Relaxed structures from a DFT study of Mo substituting for Si at the coincidence interface of tetragonal MoSi2(110) with O-terminated α-quartz SiO2(0001)

They can include metastable forms and reference structures, such as a clean host or a free molecule. Learned potentials proposed many of the starting structures, and made any amorphous part.

A slab (Mo47O84Si129, net moment 1.7 μB), relaxed in r2SCAN with the first 48 atoms held:
260
Lattice="13.5521 0 0 6.7438 11.755 0 0 0 35.76" pbc="T T F"
Si 11.735 5.017 15.068
Si 16.52 6.663 15.313
Si 7.005 3.799 15.428
Si 12.997 10.16 15.391
Si 10.858 0.272 15.528
Si 2.146 1.629 15.549
O 11.549 3.495 15.582
Si 7.978 8.313 15.636
O 16.354 5.294 16.173
O 13.618 8.91 16.209
O 2.365 0.235 16.319
O 11.591 6.006 16.345
O 16.378 7.924 16.29
O 7.434 2.557 16.372
O 6.739 5.064 16.422
O 17.234 10.795 16.534
O 12.468 11.173 16.567
O 11.331 1.356 16.683
O 1.94 2.75 16.739
O 8.478 7.139 16.692
O 7.2 9.367 16.652
Si 11.523 3.014 17.177
Si 16.282 5.297 17.862
Si 13.972 9.064 17.891
Si 16.12 10.508 17.946
Si 11.7 5.409 17.984
Si 7.162 2.565 18.054
Si 7.144 5.148 18.103
Si 9.457 6.569 18.131
Si 7.121 10.484 18.069
Si 11.685 10.558 18.084
Mo 9.457 11.721 18.245
Si 2.705 2.8 18.276
Mo 13.926 4.008 18.313
Mo 7.139 7.89 18.349
Mo 16.287 7.909 18.286
Mo 18.447 11.67 18.331
Mo 7.171 0.005 18.384
Mo 4.936 3.928 18.43
Mo 9.439 3.941 18.351
Si 13.987 6.564 18.393
Mo 11.673 7.933 18.424
Si 9.317 1.348 18.528
Si 4.974 1.372 18.454
Si 4.962 6.47 18.463
Si 9.544 9.224 18.472
Si 18.451 9.164 18.571
Si 13.327 1.708 18.715
O 4.024 2.932 6.504
O 4.99 1.677 6.697
O 5.429 7.739 6.85
O 13.778 0.624 6.864
O 8.922 5.306 6.886
O 11.014 8.506 6.965
O 15.119 11.374 7.11
O 15.07 5.354 7.186
O 7.627 11.167 7.71
Si 4.433 2.473 8
O 8.368 6.201 8.111
O 17.595 9.543 8.07
O 11.453 7.614 8.235
O 15.631 4.367 8.329
Si 5.093 8.262 8.333
Si 9.086 4.773 8.404
O 16.234 9.174 8.429
Si 13.544 0.543 8.461
Si 10.578 8.973 8.452
Si 15.376 10.634 8.485
Si 14.6 5.572 8.722
O 5.463 3.338 8.876
O 3.413 1.698 8.966
O 8.159 3.583 8.966
O 9.075 8.885 8.959
O 12.118 0.205 9.078
O 10.515 4.7 9.114
O 6.395 8.834 9.109
O 13.121 5.206 9.181
O 11.342 10.194 9.186
O 4.346 7.206 9.311
O 14.039 10.123 9.262
O 14.304 1.572 9.439
O 16.223 11.608 9.485
O 15.196 6.767 9.618
Si 6.766 3.546 9.799
Si 7.783 8.753 9.907
Si 11.768 5.09 10.047
Si 2.236 1.771 10.061
Si 12.687 10.219 10.106
Si 10.922 0.046 10.151
Si 16.657 7.012 10.31
O 6.63 4.961 10.568
O 7.83 7.364 10.737
O 2.292 3.212 10.772
O 11.476 6.483 10.824
O 6.849 2.328 10.852
O 7.871 10.003 10.942
O 10.854 1.421 10.993
O 12.668 11.582 10.986
O 2.451 0.583 11.146
O 11.972 3.879 11.109
O 3.409 5.646 11.138
O 12.58 8.937 11.089
O 17.996 10.54 11.131
O 16.549 8.272 11.331
Si 7.289 6.072 11.53
Si 6.5 1.086 11.809
Si 2.721 4.36 11.815
Si 12.042 7.618 11.83
Si 11.324 2.637 11.918
Si 8.501 11.105 11.93
Si 17.296 9.469 12.123
O 8.597 5.425 12.242
O 14.884 4.819 12.507
O 7.885 0.677 12.559
O 6.135 6.494 12.579
O 13.295 7.007 12.639
O 10.003 3.181 12.691
O 3.804 3.745 12.835
O 10.807 8.066 12.798
O 7.252 11.653 12.808
O 5.367 1.553 12.88
O 12.454 2.069 12.939
O 9.653 10.465 12.879
O 16.197 10.274 13.009
O 18.445 8.815 13.076
Si 9.338 4.505 13.334
Si 14.188 5.936 13.438
Si 15.33 11.476 13.646
Si 13.249 0.922 13.745
Si 4.57 2.665 13.742
Si 5.539 7.469 13.714
Si 10.366 9.303 13.742
O 10.549 5.35 14.017
O 15.357 6.736 14.197
O 8.23 4.088 14.431
O 13.206 5.151 14.447
O 11.714 9.811 14.478
O 14.145 10.863 14.54
O 12.172 0.047 14.616
O 9.582 0.607 14.607
O 4.424 6.69 14.581
O 6.829 7.838 14.638
O 14.325 1.653 14.709
O 3.457 1.943 14.671
O 5.636 3.469 14.653
O 9.278 8.84 14.868
Mo 1.567 1.971 20.507
Si 8.336 3.291 20.509
Si 12.814 3.396 20.531
Si 6.066 4.568 20.543
Si 10.571 4.592 20.457
Si 15.076 4.617 20.504
Si 10.584 7.223 20.544
Si 15.122 7.237 20.524
Si 8.28 8.502 20.546
Si 12.827 8.548 20.523
Si 8.317 11.127 20.503
Si 12.836 11.111 20.515
Si 17.315 11.126 20.496
Si 8.297 0.642 20.618
Si 3.797 0.654 20.558
Mo 6.053 1.975 20.629
Mo 10.599 1.962 20.603
Si 3.815 3.317 20.575
Mo 3.802 5.922 20.622
Mo 8.318 5.918 20.556
Mo 12.838 5.934 20.57
Si 6.077 7.206 20.585
Si 17.303 8.513 20.627
Mo 6.064 9.82 20.628
Mo 10.552 9.837 20.64
Mo 15.092 9.821 20.625
Si 12.837 0.568 20.679
Mo 2.673 0.044 22.843
Si 4.95 1.334 22.814
Si 9.479 1.342 22.804
Si 13.993 1.355 22.823
Si 2.666 2.641 22.803
Si 7.188 2.631 22.836
Si 11.708 2.644 22.843
Mo 4.931 3.941 22.845
Mo 9.454 3.939 22.811
Mo 13.97 3.94 22.805
Si 7.2 5.254 22.801
Si 11.713 5.263 22.788
Si 16.223 5.255 22.836
Si 4.916 6.547 22.819
Si 9.427 6.548 22.78
Si 13.95 6.565 22.771
Mo 11.699 7.868 22.833
Si 9.442 9.174 22.816
Si 13.966 9.184 22.804
Si 18.488 9.175 22.839
Si 11.699 10.479 22.847
Si 16.201 10.47 22.815
Mo 7.206 0.03 22.87
Mo 11.725 0.029 22.856
Mo 7.179 7.865 22.855
Mo 16.221 7.866 22.857
Si 7.178 10.462 22.854
Si 10.551 4.597 25.027
Si 15.104 7.241 25.036
Si 3.788 0.654 25.08
Si 8.325 0.69 25.134
Si 12.841 0.691 25.087
Mo 1.558 1.999 25.073
Mo 6.053 1.978 25.112
Mo 10.605 2.007 25.121
Si 3.813 3.291 25.14
Si 8.325 3.301 25.061
Si 6.04 4.572 25.093
Si 15.087 4.603 25.094
Mo 3.789 5.888 25.081
Mo 8.314 5.893 25.066
Mo 12.849 5.914 25.055
Si 6.05 7.197 25.125
Si 10.585 7.221 25.073
Si 8.31 8.484 25.103
Si 12.819 8.522 25.092
Si 17.38 8.528 25.111
Mo 6.033 9.819 25.122
Mo 10.56 9.816 25.081
Mo 15.088 9.838 25.103
Si 8.298 11.119 25.108
Si 17.358 11.135 25.1
Si 12.818 3.306 25.18
Si 12.833 11.14 25.154
Si 13.938 1.537 27.23
Mo 9.477 3.974 27.244
Si 11.64 5.243 27.169
Mo 16.256 7.973 27.246
Mo 7.21 0.068 27.344
Mo 11.775 0.079 27.31
Si 4.885 1.171 27.337
Si 7.24 2.666 27.288
Mo 13.953 4.064 27.343
Si 7.128 5.189 27.296
Si 9.482 6.592 27.334
Si 13.994 6.66 27.263
Mo 7.155 7.762 27.285
Mo 11.735 7.816 27.274
Si 16.232 10.662 27.306
Mo 9.334 11.716 27.291
Si 9.527 1.412 27.442
Si 2.689 2.46 27.355
Mo 4.923 3.869 27.377
Si 16.255 5.456 27.372
Si 4.915 6.537 27.401
Si 9.493 9.119 27.36
Si 13.955 9.246 27.381
Si 7.187 10.229 27.357
Si 11.614 10.399 27.386
Mo 18.412 9.171 27.693
Mo 11.71 2.701 27.781
Si 0.405 0.092 29.054
Si 2.634 3.945 29.096
Si 12.8 5.762 29.141
Si 6.005 2.068 29.174
Si 8.331 5.81 29.192
Si 15.574 9.421 29.25
